Computed values

A surface Ni atom (bonded to 5 Si, and to 2 C of the adsorbate; 0.1 Å above the adsorbate-free surface's top heavy atom) beside reacted Pt(MeCp)Me3 (split into C2H6Pt (on Ni and Si), C6H7 (on Ni and Si) and CH3 (on Si)) on bare (010) surface of NiSi (space group Pnma, b < a and b < c) (coverage 0.89 per nm²) was studied in r2SCAN ΔSCF on r2SCAN+rVV10 geometries (remark: its lab check passed, but had no case like this; the thin slab distorts; the surface is metastable, as it has a lower form; its calibration, in a metal, may not carry over; other products may be lower), where its Ni 2p3/2 binding energy (referenced to the Fermi level, calibrated to one measured line) equals 852.82 eV.